When TaZn3 (P63/mmc) is calculated with BEEF-vdW, the density of states within about 0.4 eV of the Fermi level is 0.372 states/eV per atom.

We ran HSE06+D3(BJ) on tungsten(IV) telluride (WTe2) (Pnma, no. 62) and found that its density of states within about 0.4 eV of the Fermi level is 0.168 states/eV per atom.